## Al2InP3 [P6322, hexagonal], -2.4% equibiaxial strain in (10-10)
r²SCAN results
electronic DOS in a window of about ±0.4 eV centered on the Fermi energy: 0.243 states/eV per atom
strain-induced change in total energy: 11.51 meV per atom
mean in-plane normal stress in the tension-positive convention: -4.549 GPa

## LaTi2Co2 [Fmmm, orthorhombic]
PBEsol results
electronic DOS in a window of about ±0.4 eV centered on the Fermi energy: 0.885 states/eV per atom
maximum zone-centre phonon frequency ω_max of the modelled cell: 306.5 cm^-1

## V3AlC2 [P63/mmc, hexagonal]
r²SCAN results
electronic DOS in a window of about ±0.4 eV centered on the Fermi energy: 0.480 states/eV per atom

## La2Mn3CoGe4 [C222, orthorhombic]
HSEsol results
electronic DOS in a window of about ±0.4 eV centered on the Fermi energy: 0.258 states/eV per atom
spin polarization P close to the Fermi level: -21.94 %
largest local spin magnetic moment μ_spin: 4.183 μB
mixing enthalpy with respect to I4/mmm LaMn2Ge2 and I4/mmm LaCo2Ge2: -29.44 meV per atom

## NaCl-type cadmium selenide
PBEsol results
electronic DOS in a window of about ±0.4 eV centered on the Fermi energy: 0.375 states/eV per atom
maximum zone-centre phonon frequency ω_max of the modelled cell: 159.2 cm^-1

## NbMo5 [P2/m, monoclinic]
r²SCAN results
electronic DOS in a window of about ±0.4 eV centered on the Fermi energy: 0.518 states/eV per atom

## K3Co2BiO6 [C2/m, monoclinic]
PBEsol results
remark: not the ground state
electronic DOS in a window of about ±0.4 eV centered on the Fermi energy: 0.674 states/eV per atom
spin polarization P close to the Fermi level: -60.79 %
maximum zone-centre phonon frequency ω_max of the modelled cell: 472.4 cm^-1
largest local spin magnetic moment μ_spin: 2.606 μB

## Ga7NSb6 [R3m, rhombohedral]
TASK results
electronic DOS in a window of about ±0.4 eV centered on the Fermi energy: 0.085 states/eV per atom

## Ba6NaCd2In3 [Immm, orthorhombic]
N12 results
electronic DOS in a window of about ±0.4 eV centered on the Fermi energy: 0.829 states/eV per atom

## MgRhN [P42/mmc]
PBEsol results
electronic DOS in a window of about ±0.4 eV centered on the Fermi energy: 0.364 states/eV per atom

## Hf6Nb2MoIn3 [Cmmm, orthorhombic]
optPBE-vdW results
electronic DOS in a window of about ±0.4 eV centered on the Fermi energy: 0.837 states/eV per atom

## Sc4SiGe3 [Cm]
r²SCAN results
electronic DOS in a window of about ±0.4 eV centered on the Fermi energy: 0.476 states/eV per atom
maximum zone-centre phonon frequency ω_max of the modelled cell: 334.7 cm^-1
mixing enthalpy with respect to Cmcm ScSi and Cmcm ScGe: 4.873 meV per atom

## HfTa2Pt2S10 [C2/m, monoclinic], -1.5% equibiaxial strain in (100)
LDA results
electronic DOS in a window of about ±0.4 eV centered on the Fermi energy: 0.282 states/eV per atom

## YZr2Pt2Rh [I4mm]
HSE06 results
electronic DOS in a window of about ±0.4 eV centered on the Fermi energy: 0.505 states/eV per atom

## BaPd4O8 [R-3m, rhombohedral], using the BaNi4O8 cell parameters
PBEsol results
remark: doubtful: a missing or small moment may come from starting with too little spin, or none
electronic DOS in a window of about ±0.4 eV centered on the Fermi energy: 0.621 states/eV per atom

## Mg2Mn2SiGe [Imma]
r²SCAN results
remark: not the ground state
electronic DOS in a window of about ±0.4 eV centered on the Fermi energy: 0.486 states/eV per atom
spin polarization P close to the Fermi level: -4.91 %
maximum zone-centre phonon frequency ω_max of the modelled cell: 323.9 cm^-1
largest local spin magnetic moment μ_spin: 3.424 μB
mixing enthalpy with respect to P4/nmm MgMnSi and P4/nmm MgMnGe: 5.724 meV per atom

## Zr6CB5 [P4/mmm, tetragonal]
HISS results
electronic DOS in a window of about ±0.4 eV centered on the Fermi energy: 0.443 states/eV per atom

## AlInGa4P2Sb4 [Cm]
HSE06 results
electronic DOS in a window of about ±0.4 eV centered on the Fermi energy: 0.040 states/eV per atom
mixing enthalpy with respect to P3m1 InGa2PSb2 and P3m1 AlGa2PSb2: 0.464 meV per atom

## LaInSc2Te2 [P4mm, tetragonal]
LDA results
electronic DOS in a window of about ±0.4 eV centered on the Fermi energy: 0.893 states/eV per atom

## LaYNb4Ru6 [I4/mmm]
PBEsol results
electronic DOS in a window of about ±0.4 eV centered on the Fermi energy: 0.748 states/eV per atom
Hill shear modulus: 61.02 GPa
modulus of elasticity (Hill average): 163.4 GPa
maximum zone-centre phonon frequency ω_max of the modelled cell: 245.1 cm^-1
mixing enthalpy with respect to P4/mmm YNb2Ru3 and P4/mmm LaNb2Ru3: 16.31 meV per atom
Hill-averaged Poisson ratio: 0.339

## gamma′-tetrairon nitride
MS-B86bl results
electronic DOS in a window of about ±0.4 eV centered on the Fermi energy: 0.751 states/eV per atom
spin polarization P close to the Fermi level: -68.75 %
largest local spin magnetic moment μ_spin: 3.022 μB
observed: ordered moment 2.98 μB (fcc, for Fe, 300 K, one of two Fe sublattices)

## Ti2RuZn [P4/mmm, tetragonal]
PBEsol results
electronic DOS in a window of about ±0.4 eV centered on the Fermi energy: 0.560 states/eV per atom

## La3Zn3Si2Ge [R32, rhombohedral]
r²SCAN results
electronic DOS in a window of about ±0.4 eV centered on the Fermi energy: 0.596 states/eV per atom
maximum zone-centre phonon frequency ω_max of the modelled cell: 328.0 cm^-1
mixing enthalpy with respect to P-6m2 LaZnSi and P-6m2 LaZnGe: -0.796 meV per atom

## PbGe2 [Cm]
SCAN results
electronic DOS in a window of about ±0.4 eV centered on the Fermi energy: 0.124 states/eV per atom